DFT results

We ran r2SCAN+rVV10 on Pb4S2SeTe in Pm (biaxial ε_∥ = +1.5%, (100) plane) and found that its CBM effective mass is 0.35 m0.
We ran GGA-PBEsol on PbAl2ZrO6 in R32 and found that its CBM effective mass is 1.29 m0.
When KTlCl2 in P-3m1 is calculated with GGA-PBEsol, the CBM effective mass is 0.44 m0.
We ran GGA-PBEsol on SnGe2SiO8 in C2/m (under biaxial strain of +1% in the (001) plane, other dimensions fixed) and found that its CBM effective mass is 0.24 m0.
When KBe2BO3F2 in R32 (at 20 GPa) is calculated with LDA, the CBM effective mass is 3.01 m0.
When β-P4S5 is calculated with PBEsol+D3(BJ), the CBM effective mass is 0.77 m0.
We ran GGA-PBE on YScGaN3 in Pmmm and found that its CBM effective mass is 0.38 m0.
We ran LDA on In6WO12 in R-3 (biaxial ε_∥ = +1.5%, (0001) plane) and found that its CBM effective mass is 0.24 m0.